According to DFT-r2SCAN, YSc3GeBiTe2 (space group Pm, No. 6) has a density ρ of 6.061 g/cm3, an average nearest-neighbor distance of 2.853 Å, an a-axis length of 7.264 Å, a lattice constant b of 4.174 Å, a unit cell dimension c of 7.264 Å and a β angle of the conventional unit cell of 108.9 degrees.

At the DFT-r2SCAN level, NaHf2ZrO6 (space group Cm, No. 8) shows a density ρ of 7.461 g/cm3, an average nearest-neighbor distance of 2.075 Å, an a-axis length of 14.26 Å, a lattice constant b of 3.175 Å, a unit cell dimension c of 5.576 Å and a β angle of the conventional unit cell of 90.82 degrees.

According to DFT-r2SCAN, Ag5CuAu2 (space group Pmm2, No. 25) has a density ρ of 12.38 g/cm3, an average nearest-neighbor distance of 2.801 Å, an a-axis length of 2.907 Å, a lattice constant b of 5.831 Å, a unit cell dimension c of 7.884 Å and a mean nearest-neighbour (NN) distance of copper for a coordination number of 11 of 2.808 Å.

At the r²SCAN+rVV10 level, Au2FeCoF12 (space group P-1, No. 2) shows a density ρ of 5.907 g/cm3, an average nearest-neighbor distance of 1.891 Å, an a-axis length of 5.184 Å, a lattice constant b of 5.604 Å, a unit cell dimension c of 7.357 Å and a mean nearest-neighbour (NN) distance of cobalt for a coordination number of 2 of 1.757 Å.

According to DFT-r2SCAN, Sn7SiC4Ge4 (space group Cm, No. 8) has a density ρ of 5.976 g/cm3, an average nearest-neighbor distance of 2.230 Å, an a-axis length of 12.69 Å, a lattice constant b of 7.753 Å, a unit cell dimension c of 9.225 Å and a β angle of the conventional unit cell of 132.8 degrees.

According to DFT-r2SCAN, Y5ScAs3Te3 (space group Cm) has a density ρ of 5.760 g/cm3, an average nearest-neighbor distance of 2.880 Å, an a-axis length of 7.217 Å, a lattice constant b of 12.50 Å, a unit cell dimension c of 7.415 Å and a β angle of the conventional unit cell of 109.0 degrees.

At the DFT-PBEsol level, Eu2Ca4Sn5Pb3 (space group C2, No. 5) shows a density ρ of 6.506 g/cm3, an average nearest-neighbor distance of 3.052 Å, an a-axis length of 6.397 Å, a lattice constant b of 20.93 Å, a unit cell dimension c of 6.411 Å and a β angle of the conventional unit cell of 93.04 degrees.

According to DFT-PBEsol, SrWO3 (space group Imma) has a density ρ of 8.484 g/cm3, an a-axis length of 5.611 Å, a lattice constant b of 7.936 Å, a unit cell dimension c of 5.616 Å and a mean nearest-neighbour (NN) distance of tungsten for a coordination number of 6 of 1.986 Å.

According to r²SCAN+D3(BJ), Hf4SeSTe6 (space group P3m1) has a density ρ of 7.510 g/cm3, an average nearest-neighbor distance of 2.749 Å, an a-axis length of 7.772 Å, a unit cell dimension c of 6.723 Å, a mean nearest-neighbour (NN) distance of selenium for a coordination number of 3 of 2.695 Å and a mean nearest-neighbour (NN) distance of sulfur for a coordination number of 3 of 2.554 Å.

According to DFT-r2SCAN, TiTa5NiPt (space group Pmm2) has a density ρ of 15.18 g/cm3, an average nearest-neighbor distance of 2.601 Å, an a-axis length of 5.102 Å, a lattice constant b of 5.116 Å, a unit cell dimension c of 5.056 Å and a mean nearest-neighbour (NN) distance of platinum for a coordination number of 12 of 2.850 Å.

According to DFT-HSE06, KRbGeI4 (space group Cmcm) has a density ρ of 3.728 g/cm3, an average nearest-neighbor distance of 3.140 Å, an a-axis length of 8.293 Å, a lattice constant b of 18.25 Å, a unit cell dimension c of 8.296 Å and a mean nearest-neighbour (NN) distance of rubidium for a coordination number of 9 of 3.983 Å.

At the DFT-r2SCAN level, Mo2W2Pd7Pt (space group Pmm2, No. 25) shows a density ρ of 13.91 g/cm3, an average nearest-neighbor distance of 2.727 Å, an a-axis length of 2.757 Å, a lattice constant b of 3.944 Å, a unit cell dimension c of 16.47 Å and a mean nearest-neighbour (NN) distance of platinum for a coordination number of 12 of 2.769 Å.

At the DFT-PBEsol level, Fe2NiW (space group P4/mmm) shows a density ρ of 12.84 g/cm3, an average nearest-neighbor distance of 2.519 Å, a mean nearest-neighbour (NN) distance of iron for a coordination number of 12 of 2.530 Å and a mean nearest-neighbour (NN) distance of nickel for a coordination number of 12 of 2.530 Å.

According to DFT-r2SCAN, Mg2Zn2CdO5 (space group Imm2, No. 44) has a density ρ of 4.896 g/cm3, an average nearest-neighbor distance of 1.989 Å, an a-axis length of 3.286 Å, a lattice constant b of 16.58 Å, a unit cell dimension c of 4.629 Å and a mean nearest-neighbour (NN) distance of zinc for a coordination number of 4 of 1.989 Å.

At the DFT-r2SCAN level, Ba2Mg6Si2Ge (space group Amm2, No. 38) shows a density ρ of 3.189 g/cm3, an average nearest-neighbor distance of 2.874 Å, an a-axis length of 4.611 Å, a lattice constant b of 14.66 Å, a unit cell dimension c of 8.466 Å and a mean nearest-neighbour (NN) distance of germanium for a coordination number of 5 of 2.800 Å.

According to DFT-r2SCAN, V12Cr2FeRu (space group I4/mmm) has a density ρ of 7.144 g/cm3, an average nearest-neighbor distance of 2.526 Å, an a-axis length of 5.870 Å, a unit cell dimension c of 11.77 Å, a mean nearest-neighbour (NN) distance of ruthenium for a coordination number of 8 of 2.568 Å and a mean nearest-neighbour (NN) distance of iron for a coordination number of 8 of 2.529 Å.

At the DFT-r2SCAN level, ordered In0.25Ga0.75As (space group Pm-3m, No. 221) shows a density ρ of 6.452 g/cm3, an average nearest-neighbor distance of 2.717 Å, an a-axis length of 5.435 Å, a mean nearest-neighbour (NN) distance of indium for a coordination number of 6 of 2.717 Å and a mean nearest-neighbour (NN) distance of gallium for a coordination number of 6 of 2.717 Å.

At the DFT-PBEsol level, BaSrCa2Zn4Sn4 (space group C2/m) shows a density ρ of 5.595 g/cm3, an average nearest-neighbor distance of 2.888 Å, an a-axis length of 18.43 Å, a lattice constant b of 4.647 Å, a unit cell dimension c of 8.001 Å and a β angle of the conventional unit cell of 115.5 degrees.

According to DFT-r2SCAN, NiPt3Ge2 (space group Pmc21, No. 26) has a density ρ of 14.56 g/cm3, an average nearest-neighbor distance of 2.428 Å, an a-axis length of 3.418 Å, a lattice constant b of 7.967 Å, a unit cell dimension c of 6.611 Å and a mean nearest-neighbour (NN) distance of nickel for a coordination number of 11 of 2.758 Å.

According to DFT-r2SCAN, Ca4Nb4Sn3Ge (space group Amm2) has a density ρ of 5.488 g/cm3, an average nearest-neighbor distance of 2.920 Å, an a-axis length of 5.894 Å, a lattice constant b of 5.892 Å, a unit cell dimension c of 16.74 Å and a mean nearest-neighbour (NN) distance of germanium for a coordination number of 9 of 2.990 Å.

At the DFT-r2SCAN level, PdAu3Cu2Sn8 (space group Pm) shows a density ρ of 9.476 g/cm3, an average nearest-neighbor distance of 2.691 Å, a unit cell dimension c of 9.494 Å, a β angle of the conventional unit cell of 105.2 degrees, a mean nearest-neighbour (NN) distance of palladium for a coordination number of 8 of 2.772 Å and a mean nearest-neighbour (NN) distance of gold for a coordination number of 8 of 2.844 Å.

According to DFT-r2SCAN, AgCu2Al2In2 (space group Amm2) has a density ρ of 7.114 g/cm3, an average nearest-neighbor distance of 2.690 Å, an a-axis length of 4.114 Å, a lattice constant b of 4.146 Å, a unit cell dimension c of 28.38 Å and a mean nearest-neighbour (NN) distance of aluminum for a coordination number of 12 of 2.989 Å.

According to DFT-r2SCAN, LuSc5Ru4Al2 (space group I4/mmm, No. 139) has a density ρ of 6.682 g/cm3, an average nearest-neighbor distance of 2.785 Å, an a-axis length of 4.664 Å, a unit cell dimension c of 19.61 Å, a mean nearest-neighbour (NN) distance of scandium for a coordination number of 13 of 3.001 Å and a mean nearest-neighbour (NN) distance of lutetium for a coordination number of 13 of 3.011 Å.

According to DFT-r2SCAN, Tl5In3Te4 (space group P3m1, No. 156) has a density ρ of 7.497 g/cm3, an average nearest-neighbor distance of 3.147 Å, an a-axis length of 9.462 Å, a unit cell dimension c of 5.361 Å, a mean nearest-neighbour (NN) distance of indium for a coordination number of 6 of 3.218 Å and a mean nearest-neighbour (NN) distance of thallium for a coordination number of 6 of 3.340 Å.